DFT results

SrBaH3Br (P3m1) was studied in HSE, where its computed min. direct gap equals 3.22 eV and its computed SOC-corrected band gap equals 3.03 eV. Within r2SCAN+U shifted to the HSE06 gap, SrFeF5 (Immm) is found to have an index of refraction along a at a wavelength of 589 nm of 1.47, a n (E ∥ b, λ = 589 nm) of 1.45 and an index of refraction for c-polarized light (589 nm) of 1.49.